When the isolated neutral Kr–Sb diatomic system (lowest-energy electronic solution found, head-on encounter, energy as ECM) is calculated with scalar-relativistic LDA (remark: not checked against measurements), the distance of closest approach r0 at E = 1 eV is 2.605 Å, the distance of closest approach r0 at E = 3 eV is 2.156 Å, the distance of closest approach r0 at E = 10 eV is 1.824 Å, the distance of closest approach r0 at E = 30 eV is 1.529 Å, the distance of closest approach r0 at E = 100 eV is 1.204 Å and the distance of closest approach r0 at E = 300 eV is 0.933 Å.

When the isolated neutral H–Os diatomic system (lowest-energy electronic solution found, head-on encounter, energy as ECM) is calculated with scalar-relativistic r2SCAN (remark: not checked against measurements), the distance of closest approach r0 at E = 300 eV is 0.3721 Å, the distance of closest approach r0 at E = 1000 eV is 0.2238 Å and the distance of closest approach r0 at E = 3000 eV is 0.1301 Å.

When the isolated neutral Ru–Cs diatomic system (lowest-energy electronic solution found, head-on encounter, energy as ECM) is calculated with scalar-relativistic CCSD(T) (remark: not checked against measurements), the distance of closest approach r0 at E = 1000 eV is 0.719 Å and the distance of closest approach r0 at E = 3000 eV is 0.519 Å.

When the isolated neutral O–Tc diatomic system (lowest-energy electronic solution found, head-on encounter, energy as ECM) is calculated with scalar-relativistic r2SCAN (remark: not checked against measurements), the distance of closest approach r0 at E = 300 eV is 0.641 Å, the distance of closest approach r0 at E = 1000 eV is 0.4396 Å and the distance of closest approach r0 at E = 3000 eV is 0.2871 Å.

When the isolated neutral Se–Br diatomic system (lowest-energy electronic solution found, head-on encounter, energy as ECM) is calculated with scalar-relativistic LDA (remark: not checked against measurements), the distance of closest approach r0 at E = 1000 eV is 0.611 Å and the distance of closest approach r0 at E = 3000 eV is 0.4265 Å.

When the isolated neutral F–Au diatomic system (lowest-energy electronic solution found, head-on encounter, energy as ECM) is calculated with scalar-relativistic LDA (remark: not checked against measurements), the distance of closest approach r0 at E = 1000 eV is 0.510 Å and the distance of closest approach r0 at E = 3000 eV is 0.3473 Å.

When the isolated neutral Ru–Au diatomic system (lowest-energy electronic solution found, head-on encounter, energy as ECM) is calculated with scalar-relativistic MP2 (remark: not checked against measurements), the distance of closest approach r0 at E = 1 eV is 1.968 Å, the distance of closest approach r0 at E = 3 eV is 1.876 Å, the distance of closest approach r0 at E = 10 eV is 1.692 Å, the distance of closest approach r0 at E = 30 eV is 1.470 Å and the distance of closest approach r0 at E = 100 eV is 1.207 Å.

When the isolated neutral Li–Mo diatomic system (lowest-energy electronic solution found, head-on encounter, energy as ECM) is calculated with scalar-relativistic MP2 (remark: not checked against measurements), the distance of closest approach r0 at E = 10 eV is 1.249 Å, the distance of closest approach r0 at E = 30 eV is 0.979 Å, the distance of closest approach r0 at E = 100 eV is 0.712 Å, the distance of closest approach r0 at E = 300 eV is 0.501 Å, the distance of closest approach r0 at E = 1000 eV is 0.3164 Å and the distance of closest approach r0 at E = 3000 eV is 0.1823 Å.

When the isolated neutral Pt–Au diatomic system (lowest-energy electronic solution found, head-on encounter, energy as ECM) is calculated with scalar-relativistic PBE0 (remark: not checked against measurements; lacks spin-orbit coupling, which matters here), the distance of closest approach r0 at E = 1 eV is 1.992 Å, the distance of closest approach r0 at E = 3 eV is 1.908 Å, the distance of closest approach r0 at E = 10 eV is 1.745 Å, the distance of closest approach r0 at E = 30 eV is 1.536 Å and the distance of closest approach r0 at E = 100 eV is 1.274 Å.

When the isolated neutral Ni–Ta diatomic system (lowest-energy electronic solution found, head-on encounter, energy as ECM) is calculated with scalar-relativistic MP2 (remark: not checked against measurements; lacks spin-orbit coupling, which matters here; less sure, as one determinant describes the pair poorly), the distance of closest approach r0 at E = 100 eV is 1.048 Å.

We ran scalar-relativistic r2SCAN on the isolated neutral Sr–Y diatomic system (lowest-energy electronic solution found, head-on encounter, energy as ECM) (remark: not checked against measurements) and found that its distance of closest approach r0 at E = 1000 eV is 0.640 Å and its distance of closest approach r0 at E = 3000 eV is 0.4591 Å.

When an isolated system of two neutral barium atoms (lowest-energy electronic solution found, head-on encounter, energy as ECM) is calculated with scalar-relativistic r2SCAN (remark: not checked against measurements), the distance of closest approach r0 at E = 1000 eV is 0.753 Å and the distance of closest approach r0 at E = 3000 eV is 0.539 Å.

We ran scalar-relativistic MP2 on the isolated neutral Xe–Pb diatomic system (lowest-energy electronic solution found, head-on encounter, energy as ECM) (remark: not checked against measurements) and found that its distance of closest approach r0 at E = 300 eV is 1.065 Å, its distance of closest approach r0 at E = 1000 eV is 0.795 Å and its distance of closest approach r0 at E = 3000 eV is 0.581 Å.

We ran scalar-relativistic ωB97M-V on the isolated neutral Mo–Pb diatomic system (lowest-energy electronic solution found, head-on encounter, energy as ECM) (remark: not checked against measurements; lacks spin-orbit coupling, which matters here) and found that its distance of closest approach r0 at E = 1 eV is 2.165 Å, its distance of closest approach r0 at E = 3 eV is 2.031 Å, its distance of closest approach r0 at E = 10 eV is 1.813 Å, its distance of closest approach r0 at E = 30 eV is 1.568 Å and its distance of closest approach r0 at E = 100 eV is 1.260 Å.

We ran scalar-relativistic ωB97M-V on the isolated neutral Cr–Bi diatomic system (lowest-energy electronic solution found, head-on encounter, energy as ECM) (remark: not checked against measurements) and found that its distance of closest approach r0 at E = 300 eV is 0.904 Å, its distance of closest approach r0 at E = 1000 eV is 0.660 Å and its distance of closest approach r0 at E = 3000 eV is 0.4754 Å.

We ran scalar-relativistic LDA on an isolated pair of neutral Cl and Sb atoms (lowest electronic state found, head-on collision, by centre-of-mass energy) (remark: not checked against measurements) and found that its distance of closest approach r0 at E = 1 eV is 1.780 Å, its distance of closest approach r0 at E = 3 eV is 1.717 Å, its distance of closest approach r0 at E = 10 eV is 1.576 Å, its distance of closest approach r0 at E = 30 eV is 1.374 Å, its distance of closest approach r0 at E = 100 eV is 1.089 Å and its distance of closest approach r0 at E = 300 eV is 0.824 Å.

We ran scalar-relativistic LDA on the isolated neutral H–Na diatomic system (lowest-energy electronic solution found, head-on encounter, energy as ECM) (remark: not checked against measurements) and found that its distance of closest approach r0 at E = 1000 eV is 0.0943 Å.

We ran scalar-relativistic Hartree-Fock on an isolated pair of neutral Sr and Au atoms (lowest electronic state found, head-on collision, by centre-of-mass energy) (remark: not checked against measurements) and found that its distance of closest approach r0 at E = 1 eV is 2.227 Å, its distance of closest approach r0 at E = 3 eV is 2.062 Å, its distance of closest approach r0 at E = 10 eV is 1.782 Å, its distance of closest approach r0 at E = 30 eV is 1.503 Å, its distance of closest approach r0 at E = 100 eV is 1.209 Å and its distance of closest approach r0 at E = 300 eV is 0.964 Å.

We ran scalar-relativistic CCSD(T) on an isolated pair of neutral He and Cu atoms (lowest electronic state found, head-on collision, by centre-of-mass energy) (remark: not checked against measurements) and found that its distance of closest approach r0 at E = 1 eV is 1.510 Å, its distance of closest approach r0 at E = 3 eV is 1.217 Å, its distance of closest approach r0 at E = 10 eV is 0.974 Å, its distance of closest approach r0 at E = 30 eV is 0.764 Å, its distance of closest approach r0 at E = 100 eV is 0.536 Å and its distance of closest approach r0 at E = 300 eV is 0.3639 Å.

We ran scalar-relativistic LDA on the isolated neutral Rb–Tl diatomic system (lowest-energy electronic solution found, head-on encounter, energy as ECM) (remark: not checked against measurements; lacks spin-orbit coupling, which matters here) and found that its distance of closest approach r0 at E = 1 eV is 2.433 Å, its distance of closest approach r0 at E = 3 eV is 2.188 Å, its distance of closest approach r0 at E = 10 eV is 1.864 Å, its distance of closest approach r0 at E = 30 eV is 1.554 Å and its distance of closest approach r0 at E = 100 eV is 1.233 Å.

We ran scalar-relativistic PBE0 on the isolated neutral F–La diatomic system (lowest-energy electronic solution found, head-on encounter, energy as ECM) (remark: not checked against measurements) and found that its distance of closest approach r0 at E = 1 eV is 1.455 Å, its distance of closest approach r0 at E = 3 eV is 1.411 Å, its distance of closest approach r0 at E = 10 eV is 1.301 Å, its distance of closest approach r0 at E = 30 eV is 1.138 Å, its distance of closest approach r0 at E = 100 eV is 0.927 Å and its distance of closest approach r0 at E = 300 eV is 0.721 Å.

When an isolated pair of neutral O and Fe atoms (lowest electronic state found, head-on collision, by centre-of-mass energy) is calculated with scalar-relativistic ωB97M-V (remark: not checked against measurements), the distance of closest approach r0 at E = 1 eV is 1.247 Å, the distance of closest approach r0 at E = 3 eV is 1.202 Å, the distance of closest approach r0 at E = 10 eV is 1.093 Å, the distance of closest approach r0 at E = 30 eV is 0.927 Å, the distance of closest approach r0 at E = 100 eV is 0.720 Å and the distance of closest approach r0 at E = 300 eV is 0.548 Å.

When the isolated neutral Be–Sc diatomic system (lowest-energy electronic solution found, head-on encounter, energy as ECM) is calculated with scalar-relativistic LDA (remark: not checked against measurements), the distance of closest approach r0 at E = 1000 eV is 0.2809 Å and the distance of closest approach r0 at E = 3000 eV is 0.1592 Å.

When the isolated neutral As–Xe diatomic system (lowest-energy electronic solution found, head-on encounter, energy as ECM) is calculated with scalar-relativistic CCSD(T) (remark: not checked against measurements), the distance of closest approach r0 at E = 1 eV is 2.784 Å, the distance of closest approach r0 at E = 3 eV is 2.228 Å, the distance of closest approach r0 at E = 10 eV is 1.837 Å, the distance of closest approach r0 at E = 30 eV is 1.529 Å, the distance of closest approach r0 at E = 100 eV is 1.197 Å and the distance of closest approach r0 at E = 300 eV is 0.923 Å.